Task: estimate the LDA result for spinel cadmium gallium oxide.
Answer: orientationally averaged electronic relative permittivity ε_r,∞ 4.546, long-wavelength index of refraction (isotropic average) 2.132 and birefringence n_∥ − n_⊥ relative to the optic axis 0.000

Task: estimate the LDA result for fergusonite LuNbO4 (C2/c) (remark: doubtful: it includes the strain energy of another functional's geometry).
Answer: enthalpy of formation -3.45 eV/atom

Task: estimate the r2SCAN+rVV10 result for CuAu2Zn (P4mm).
Answer: electronic density of states near the Fermi level (within about 0.2 eV) 0.253 states/eV per atom and ⟨v_F⟩ 11.96 10⁵ m/s

Q: What does PBEsol give for monoclinic K2TaNbO6 (Cm, #8)?
A: The K_0 is 162 GPa.

Q: What does TASK give for CdZnAl4O8 (F-43m)?
A: The average electron effective mass is 0.39 m₀.

Q: What does PET-OMAD-S (machine-learned potential) give for tetragonal Zn5SeTe4 (I-4, #82)?
A: The enthalpy of formation is -0.45 eV/atom.

Q: What does r2SCAN give for YAlN2 (P3m1) (-1.5% biaxial strain in the (10-10) plane, other dimensions held)?
A: The nearest-neighbor distance averaged over all atoms is 1.958 Å, the smallest first-neighbour distance of yttrium is 2.131 Å and the maximum first-shell bond length around yttrium is 2.317 Å.

Task: estimate the r2SCAN result for orthorhombic Cd2MgS2Te (Imm2, #44).
Answer: enthalpy of formation -0.94 eV/atom